formula & symmetry & case & method & remark & result \\
\hline
Ca2OF2 & Cmmm & - & SevenNet-l3i5 (machine-learned potential) & - & lowest optical phonon at the zone centre (negative if imaginary) -75.08 cm⁻¹ \\
AlB5N6 & R32 & +1% biaxial strain in the (0001) plane & LDA & - & hole mass (harmonic mean over directions) 0.979 m_e \\
BiAuPd$_{2}$ & Fm-3m & - & LDA & - & density 14.84 g/cm³; mean distance to the nearest neighbour 2.823 Å; lattice constant a 6.519 Å; mean distance from the Bi site to its 8 nearest neighbours 2.823 Å \\
PbSrTi2O6 & P4mm & - & PBE & doubtful & lattice constant c 8.184 Å \\